First-principles data

Q: What does GGA-PBEsol give for intermetallic CrIrCo2 (space group Cmcm)?
A: The net spin moment is 0.14 μB/atom.

Task: estimate the r2SCAN meta-GGA result for the (11-20) intermetallic RuCo2Ni surface (space group P-6m2) (slab thickness = 5.1 Å).
Answer: net spin moment 1.52 μB/atom

Q: What does r2SCAN+D3(BJ)-ATM give for the (001) surface plane of sodium rhenium fluoride (NaReF6) (space group Fm-3m) (slab thickness = 8.4 Å)?
A: The net spin moment is 0.25 μB/atom.

Q: What does HSE06 hybrid DFT give for the (110) surface of FeCo5 (space group P4/mmm) (10.4 Å film)?
A: The net spin moment is 2.09 μB/atom.

Q: What does HSE06 hybrid DFT give for thallium cadmium chromium chloride (TlCdCrCl6) (space group P312)?
A: The net spin moment is 0.33 μB/atom.

Task: estimate the r2SCAN meta-GGA result for intermetallic Fe2Co5NiPd4 (space group Cm).
Answer: net spin moment 1.47 μB/atom

Task: estimate the HSE06 hybrid DFT result for erbium iridium silicide (ErIr2Si2) (space group I4/mmm).
Answer: net spin moment 0.60 μB/atom

Q: What does r2SCAN meta-GGA give for manganese iron cobalt germanide (Mn6FeCo3Ge6) (space group P312)?
A: The net spin moment is 1.44 μB/atom.

Task: estimate the r2SCAN meta-GGA result for Os2Mn8SiGe (space group C2/m).
Answer: net spin moment 2.27 μB/atom

Q: What does DFT-LDA give for MnIr4 (space group I4/m) (remark: not the ground state)?
A: The net spin moment is 0.43 μB/atom.

Task: estimate the MS1 result for the (110) MoGeO4 surface (space group I41md) (slab thickness = 6.8 Å).
Answer: net spin moment 0.00 μB/atom

Q: What does HSE06 hybrid DFT give for the (10-10) MnBaP2Se8 surface (space group P-3) (slab thickness = 5.3 Å) (remark: doubtful)?
A: The net spin moment is 0.33 μB/atom.

Task: estimate the r2SCAN meta-GGA result for the (11-20) surface plane of titanium iron cobalt antimonide (Ti2FeCoSb2) (space group R3m) (slab thickness = 4.1 Å) (remark: doubtful).
Answer: net spin moment 0.17 μB/atom

Task: estimate the BEEF-vdW result for the (110) surface plane of calcium ruthenium rhodium oxide (Ca2RuRhO6) (space group C2/m) (slab thickness = 11.9 Å) (remark: doubtful).
Answer: net spin moment 0.02 μB/atom

Task: estimate the HSE06 hybrid DFT result for a thin film exposing the (0001) face of Co (around 10 angstroms thick, outermost cobalt swapped out for iridium).
Answer: net spin moment 1.20 μB/atom

Q: What does GGA-PBEsol give for Heusler PbPd2Dy?
A: The net spin moment is 1.18 μB/atom.

Q: What does v2-sregTM give for GdIr2Si2 (space group I4/mmm) (remark: not the ground state)?
A: The net spin moment is 1.42 μB/atom.

Q: What does vdW-DF2 give for the (100) surface of NdCoSb2 (space group P4/nmm) (4.3 Å film) (remark: doubtful: the cells may be in different spin or electronic states, so their differences needn't come from the stated change)?
A: The net spin moment is 0.74 μB/atom.

Q: What does r2SCAN+rVV10 give for the (110) intermetallic V4CrCo surface (space group P4/mmm) (slab thickness = 6.1 Å) (remark: doubtful)?
A: The net spin moment is 0.09 μB/atom.

Task: estimate the r2SCAN meta-GGA result for the (0001) intermetallic PdNi2 surface (space group P-3m1) (slab thickness = 12.4 Å).
Answer: net spin moment 0.63 μB/atom

Task: estimate the HSE06 hybrid DFT result for the (10-10) surface of MnHfSb2 (space group P-3m1) (6.9 Å film).
Answer: net spin moment 1.06 μB/atom

Q: What does GGA-PBEsol give for intermetallic Co2Ni3 (space group I4/mmm) (remark: doubtful: it relaxed to a cell whose proportions differ from the given one's by over 8%)?
A: The net spin moment is 1.04 μB/atom.

Task: estimate the r2SCAN meta-GGA result for the (001) intermetallic Co5Pt2 surface (space group C2/m) (slab thickness = 11.4 Å).
Answer: net spin moment 1.53 μB/atom

Q: What does HSE06 hybrid DFT give for the (100) intermetallic Co2Pt surface (space group Pnma) (slab thickness = 5.1 Å) (remark: doubtful: the cells may be in different spin or electronic states, so their differences needn't come from the stated change)?
A: The net spin moment is 1.55 μB/atom.

Task: estimate the rVV10+SOC result for the (001) surface of ThCrS3 (space group Pnma) (5.8 Å film) (remark: not the ground state).
Answer: net spin moment 0.77 μB/atom

Q: What does HSE06 hybrid DFT give for a thin film exposing the (110) face of intermetallic Ta4Rh (~10 Å thick ({310} of the parent cubic lattice), outermost Ta replaced by V)?
A: The net spin moment is 0.64 μB/atom.

Task: estimate the HSEsol result for NiMnS2O8 (space group P-3m1).
Answer: net spin moment 0.58 μB/atom

Q: What does GGA-PBEsol give for magnesium cobalt nickel nitride (MgCoNi2N) (space group P4/mmm)?
A: The net spin moment is 0.27 μB/atom.

Task: estimate the OFR2 result for ziesite (V2Cu2O7) (remark: not the ground state).
Answer: net spin moment 0.18 μB/atom

Task: estimate the r2SCAN meta-GGA result for a (100) film of ScPd2Cu (about 10 Å thick ({110} on the underlying tetragonal axes), with Mn for the outermost Cu).
Answer: net spin moment 0.42 μB/atom

Task: estimate the HSE06 hybrid DFT result for a (100) film of Ca2CuFeO3S (about 8 Å thick, with Al for the outermost Fe).
Answer: net spin moment 0.31 μB/atom

Task: estimate the OFR2 result for barium strontium ruthenium oxide (BaSrRu2O6) (space group Imm2).
Answer: net spin moment 0.39 μB/atom